Computed values

With RPBE on rescaled r2SCAN geometries, we obtain for carbon trapped by the molybdenum vacancy in cubic Mo₃Al [#223] (C coordinated by 4 Mo and 2 Al) (remark: not checked against measurements) a binding energy Eb between the vacancy and the C interstitial (zero-point vibrations omitted, positive if binding is favourable) of 1.57 eV and an Eb(C–vacancy) for interstitial C (positive = bound, incl. r²SCAN ZPE) of 1.61 eV. With r2SCAN+rVV10 on rescaled r2SCAN geometries, we obtain for carbon trapped by the niobium vacancy in hexagonal niobium nitride [#187] (C adjacent to 1 N, with N of the host shifted off the regular lattice sites) (remark: not checked against measurements) a binding energy Eb between the vacancy and the C interstitial (zero-point vibrations omitted, positive if binding is favourable) of 2.24 eV and an Eb(C–vacancy) for interstitial C (positive = bound, incl. r²SCAN ZPE) of 2.25 eV. With RPBE on rescaled r2SCAN geometries, we obtain for carbon trapped by the nickel vacancy in orthorhombic nickel monosilicide [#62] (C coordinated by 4 Si and 1 Ni) (remark: not checked against measurements) a binding energy Eb between the vacancy and the C interstitial (zero-point vibrations omitted, positive if binding is favourable) of 1.68 eV and an Eb(C–vacancy) for interstitial C (positive = bound, incl. r²SCAN ZPE) of 1.68 eV. Calculations on carbon trapped by the niobium vacancy in hexagonal niobium disilicide [#180] (C coordinated by 4 Si) with DFT (r2SCAN) (remark: not checked against measurements) yield a binding energy Eb between the vacancy and the C interstitial (zero-point vibrations omitted, positive if binding is favourable) of 1.06 eV and an E_bind(C_i–vacancy) incl. ZPE (attraction positive) of 1.05 eV.